Computed values

According to HSE06 (partly with r²SCAN force constants) + T-matrix and Boltzmann transport, In_C in 4H-carborundum (4H polytype, hexagonal (h) C site, charge +1, 2 unpaired electrons, no free-carrier scattering, 1e20 defects/cm³, averaged over directions) (remark: the same calculation in r2SCAN missed its lab check on dopants that give free carriers; the defect's scattering is probably a little low; leaves out scattering by the defect's spin or reorientation; from a small supercell, whose images affect the defect strongly) has a lattice thermal conductivity at 200 K of 177 W/(m K), a lattice thermal conductivity at 400 K of 102 W/(m K) and a lattice thermal conductivity at 600 K of 77.2 W/(m K).
According to PBEsol (partly with r²SCAN force constants) + T-matrix and Boltzmann transport, vanadium at a substitutional site in diamond (carbon) (charge -1, 2 unpaired electrons, no free-carrier scattering, 1e20 defects/cm³) (remark: the same calculation in r2SCAN missed its lab check on dopants that give free carriers; leaves out scattering by the defect's spin or reorientation; from a small supercell, whose images affect the defect strongly) has a lattice thermal conductivity at 200 K of 909 W/(m K), a lattice thermal conductivity at 400 K of 475 W/(m K) and a lattice thermal conductivity at 600 K of 407 W/(m K).
According to PBEsol (partly with r²SCAN force constants) + T-matrix and Boltzmann transport, F_Sb in gallium(III) antimonide (GaSb) (neutral, F relaxed off the site, like an interstitial beside a vacancy, 1e20 defects/cm³) (remark: the same calculation in r2SCAN missed its lab check; from a small supercell, whose images affect the defect strongly; the host's gap nearly or wholly closes in this functional; sensitive to a small gap between the defect's levels) has a lattice thermal conductivity at 200 K of 13.3 W/(m K), a lattice thermal conductivity at 400 K of 8.35 W/(m K) and a lattice thermal conductivity at 600 K of 6.13 W/(m K).
According to r²SCAN + T-matrix and Boltzmann transport, Ni_Al in alpha-aluminum(III) oxide (charge +1, no free-carrier scattering, 1e20 defects/cm³, averaged over directions) (remark: this method missed its lab check on dopants that give free carriers; the defect's scattering is probably a little low) has a lattice thermal conductivity at 200 K of 65.6 W/(m K), a lattice thermal conductivity at 400 K of 25.3 W/(m K) and a lattice thermal conductivity at 600 K of 16.4 W/(m K).
According to PBEsol (partly with r²SCAN force constants) + T-matrix and Boltzmann transport, Mg_Ge in germanium (Ge) (charge -2, no free-carrier scattering, 1e20 defects/cm³) (remark: the same calculation in r2SCAN missed its lab check on dopants that give free carriers; the host's gap nearly or wholly closes in this functional; sensitive to a small gap between the defect's levels) has a lattice thermal conductivity at 200 K of 38.8 W/(m K), a lattice thermal conductivity at 400 K of 22.1 W/(m K) and a lattice thermal conductivity at 600 K of 15.3 W/(m K).
According to r²SCAN + T-matrix and Boltzmann transport, Cr_B in zinc blende boron monophosphide (neutral, 3 unpaired electrons, 1e20 defects/cm³) (remark: this method missed its lab check; leaves out scattering by the defect's spin or reorientation; rough, as its electronic state depends on the k-points) has a lattice thermal conductivity at 200 K of 116 W/(m K), a lattice thermal conductivity at 400 K of 79.2 W/(m K) and a lattice thermal conductivity at 600 K of 62.9 W/(m K).
According to r²SCAN + T-matrix and Boltzmann transport, Li_i in bixbyite diindium trioxide (Ia-3, No. 206) (charge +1, no free-carrier scattering, 1e20 defects/cm³) (remark: this method missed its lab check on dopants that give free carriers; the defect's scattering is probably a little low) has a lattice thermal conductivity at 200 K of 21.0 W/(m K), a lattice thermal conductivity at 400 K of 9.23 W/(m K) and a lattice thermal conductivity at 600 K of 6.16 W/(m K).
According to PBEsol (partly with r²SCAN force constants) + T-matrix and Boltzmann transport, Te_Si in elemental silicon (Si) (charge +2, no free-carrier scattering, 1e20 defects/cm³) (remark: the same calculation in r2SCAN missed its lab check on dopants that give free carriers) has a lattice thermal conductivity at 200 K of 82.8 W/(m K), a lattice thermal conductivity at 400 K of 46.8 W/(m K) and a lattice thermal conductivity at 600 K of 33.1 W/(m K).
At the PBEsol (partly with r²SCAN force constants) + T-matrix and Boltzmann transport level, Ga on Si's site in zinc-blende GeSi (F-43m) (ordered model, charge -1, no free-carrier scattering, 1e20 defects/cm³) (remark: the same calculation in r2SCAN missed its lab check on dopants that give free carriers; the real, disordered material conducts heat much less well) shows a lattice thermal conductivity at 200 K of 94.2 W/(m K), a lattice thermal conductivity at 400 K of 49.9 W/(m K) and a lattice thermal conductivity at 600 K of 34.6 W/(m K).
At the HSE06 (partly with r²SCAN force constants) + T-matrix and Boltzmann transport level, H_i in beta-trisilicon tetranitride (charge -1, no free-carrier scattering, 1e20 defects/cm³, averaged over directions) (remark: the same calculation in r2SCAN missed its lab check on dopants that give free carriers; the defect's scattering is probably a little low; this method makes the pure crystal's conductivity far too high) shows a lattice thermal conductivity at 200 K of 220 W/(m K), a lattice thermal conductivity at 400 K of 103 W/(m K) and a lattice thermal conductivity at 600 K of 67.3 W/(m K).
At the r²SCAN + T-matrix and Boltzmann transport level, the O vacancy in corundum-type gallium sesquioxide (charge +2, no free-carrier scattering, 1e20 defects/cm³, averaged over directions) (remark: this method missed its lab check on dopants that give free carriers; the defect's scattering is probably a little low; the change in the bonds probably reaches beyond the atoms calculated; a lower structure may have been missed; this charge state may not be the stable one) shows a lattice thermal conductivity at 200 K of 21.8 W/(m K), a lattice thermal conductivity at 400 K of 10.5 W/(m K) and a lattice thermal conductivity at 600 K of 7.05 W/(m K).
At the PBEsol (partly with r²SCAN force constants) + T-matrix and Boltzmann transport level, Mg on Al's site in zinc-blende AlAs (F-43m) (charge -1, no free-carrier scattering, 1e20 defects/cm³) (remark: the same calculation in r2SCAN missed its lab check on dopants that give free carriers; the defect's scattering is probably a little low) shows a lattice thermal conductivity at 200 K of 64.3 W/(m K), a lattice thermal conductivity at 400 K of 33.4 W/(m K) and a lattice thermal conductivity at 600 K of 22.1 W/(m K).